Simulation summary

We ran ωB97M-V/SMD//B3LYP-D4 on the aqueous cleavage of the Sc-O bond of Sc(OH)2(H2O)-OSc(OH)2(H2O) (a cluster model of Sc2O3) by HCl (3 further explicit waters, etchant at 1 mol/L, its parts already together, a path on which the metal first binds the new group) (remark: this method missed its lab check; includes the metal's uptake of water; the metal may hold too few waters; forms with a further bridge, which can be much lower, were left out) and found that its Gibbs free energy of association of the separated reactants into the reactant complex at 25 °C is -127.9 kJ/mol, its ΔG(separated reactants → intermediate) at 25 °C, with the bond still intact and a new ligand other than water on the metal is -140.7 kJ/mol, its ΔG_TS2 relative to the free reactants (Sc-O breaking, T = 25 °C) is -92.3 kJ/mol and its Gibbs free energy change from the separated reactants to the product complex at 25 °C is -103.5 kJ/mol.

When an O atom (neighbours Ga at 1.79 Å (which has 4 O), Ga at 1.92 Å (4 O), In at 2.10 Å (6 O); 3.71 Å from the defect) at an O vacancy holding one H (charge -1; as H on metal; the missing O was bonded to 1 In and 2 Ga; nearest metals Ga at 1.9 Å, Ga at 1.9 Å, Zn at 3.0 Å, Ga at 3.1 Å and Ga at 3.2 Å) in amorphous In-Ga-Zn oxide (In:Ga:Zn = 1:2:1) is calculated with r2SCAN (remark: not checked against measurements; a learned potential made the glass; it may ionize in a larger cell; metals trap two of the electrons, and in HSE06 such forms are almost never as stable as charge +1; includes a lasting rearrangement of the glass; without the cell's charged background, about 0.2 eV higher per unit of positive charge; with the core hole its sign may differ), the initial-state O 1s core-level binding energy shift relative to the O average in the defect-free film is -0.63 eV and the initial-state O 1s core-level shift (CLS) from the same atom's binding energy in the pristine structure is -0.47 eV.

When an ordered monolayer of the sulfonic acid C4H10O3S (R-SO3H → RSO3* + H*, R = butyl, H* on a surface anion) on bare MgO(100) (4.55 molecules per nm², 2 per cell) is calculated with rev-vdW-DF2 (remark: this kind of calculation missed its lab check), the monolayer thickness (top atom of the uncoated surface to top atom of the molecules, excluding H) is 7.2 Å.

We ran CCSD(T)//ωB97X-D3(BJ) on the vapor-phase conversion of ZrCl4 to Zr(N(CH3)2)Cl3 by protonolysis with HN(CH3)2 (byproduct HCl) (remark: the same calculation in ωB97M-V missed its lab check on transition metals' reaction enthalpies) and found that its ΔH of reaction at 298 K is 51.0 kJ/mol.

When the etch step *Sn + *OH + HF(g) + HF(g) → *Sn-F + HF(g) + H2O(g) (HF turning OH into H2O, with a second HF as the proton's relay) on hydroxylated rutile SnO2(110), with 4.7 terminal OH and 4.7 bridging OH per nm² (1.29 nm² surface cell) is calculated with r²SCAN+rVV10 (remark: sensitive to the slab's thickness; charges from the smooth valence density), the q_Bader(reacting Sn) at the TS is 2.57 e and the q_Bader(reacting O) at the TS is -1.33 e.

We ran HISS + transition-state theory with r²SCAN prefactors on interstitial H in amorphous In-Sn-Zn oxide (In:Sn:Zn = 4:1:1) (mean over sites) (remark: a learned potential made the glass; not checked against measurements) and found that its order of magnitude (log10) of the per-second rate at which the proton moves to another O by its lowest-barrier hop at 100 °C, charge state +1 is 5.6 and its order of magnitude (log10) of the per-second rate at which the proton moves to another O by its lowest-barrier hop at 250 °C, charge state +1 is 7.7.

When the gas-phase dissociative electron attachment e⁻ + SeMe(OSiMe3) → SeMe⁻ + OSiMe3 is calculated with CCSD(T)//ωB97X-D3(BJ) (remark: not checked against measurements), the 0 K thermochemical threshold energy is 1.16 eV.

When Ru at the fcc Cu Σ19(331)[1-10] symmetric tilt grain boundary (areal solute density 1/1.11 nm⁻²) is calculated with RPBE (remark: only its sign in r2SCAN was checked against measurements), the Rice-Wang change in work of separation per solute atom, solute at its most stable site on either fracture surface (negative if embrittling) is 0.13 eV.

We ran r2SCAN on a Pd-on-N substitution in AlTiN2 [I4_1/amd, no. 141] (chemically ordered alloy) and found that its net Bader charge of palladium is -1.48 e, its local magnetic moment on Pd is 0 Bohr magnetons, its relaxation volume ΔV_rel is 16.2 Å³, its nearest Pd–Al separation is 2.19 Å, its nearest Pd–Ti separation is 2.32 Å and its nearest Pd–N separation is 2.55 Å.

We ran ωB97X-D3(BJ) on the entrance-channel complex of the gas-phase IrF6 + H2O2 → Ir(OOH)F5 + HF protolysis (2S + 1 = 4) and found that its S − S(separated reactants) at 298 K and 1 bar is -141.6 J/(mol K), its fluorine–hydrogen interatomic distance for the additional bond joining the reactants is 1.29 Å, its MBO(F–H) for the additional bond between reactants 1 and 2 is 0.30, its overall charge on the first reactant's atoms by Hirshfeld (stockholder) partitioning is -0.36 e and its summed atomic spin populations Σρ_spin of the reactant 1 fragment is 2.00.

When a near-interfacial V_Si center in a Si3N4-on-Si(111) stack (d = 0.7 Å into Si from interface 1, site coordinated by 1 N and 3 Si atoms) is calculated with HSE06 (remark: one site in one model; the defect moves or rebonds away from this site), the M_tot (spin) for charge state +2 is 0.00 Bohr magnetons and the shortest N-Si internuclear distance across the vacancy with the defect in charge state +2 is 1.88 Å.

When the solution-phase equilibrium [Hf(H3SiO4)(OH)(H2O)5]²⁺ ⇌ [Hf(H3SiO4)(OH)2(H2O)3]⁺ + H⁺ + H2O (solvent: water) (ligand, in any protonation state: silicate) is calculated with PBE0-D3(BJ)/SMD//B3LYP-D4 with no outer waters and a literature proton hydration energy (remark: the same calculation in ωB97M-V/SMD missed its lab check; the method's mean absolute error on like measurements is 4.1 log units), the acid ionization constant (pK_a) at 25 °C is -2.5.

We ran DD-PBE0 on HSE06 geometries on a Fe-on-Ga substitution neighboring a Ge-on-Ga substitution in wurtzite gallium(III) nitride (charge 0, spin 2, about C1 symmetry, nucleus: N with 1 Ge at 1.83 Å, 2 Ga at 1.95 Å and 1 Fe at 2.10 Å, 2.1 Å from the atom with the most spin) and found that its ¹⁴N isotropic hyperfine coupling constant is 2.98 MHz, its ¹⁴N dipolar HFCC A_dip (A∥ = A_iso + 2A_dip) is 0.60 MHz, its CQ(¹⁴N) is -1.75 MHz and its spin-up minus spin-down electron count in the atom's Voronoi cell is 0.053 electrons.

We ran r²SCAN+rVV10 on the band of the skeletal bend at N bonded to two C and two Ru (mixed with the skeletal bend at Ru bonded to N and 9 Ru; the 3rd highest in wavenumber of 3 such; one mode per cell) at the reacting site before the step NMe2* → NMe* + CH3* (earlier: NMe2 is adsorbed alone) on bare Ru(0001) (1.0 nm² cell) and found that its assigned motion's contribution to the vibrational band is 43 %.

We ran r²SCAN+rVV10 on rock salt-type AlN:Zn,Ge (25% Zn, 25% Ge, relative to all cations) (stress-free, Al24Zn12Ge12N48 SQS supercell, one configuration) (remark: this method missed its lab check) and found that its relative energy (wurtzite phase = 0) is 555.4 meV per formula unit.

When an ordered monolayer of the phosphonic acid C2H7O3P (R-PO(OH)2 → RPO3H* + ½ H2, R = ethyl) on bare Ir(111) (3.93 molecules per nm², 1 per cell) is calculated with r²SCAN+rVV10 on rev-vdW-DF2 geometries (remark: not checked against measurements; a thicker slab probably binds a little more strongly), the average reaction energy per adsorbate (uncoated surface and gas as reference, negative = favourable) is -1.67 eV.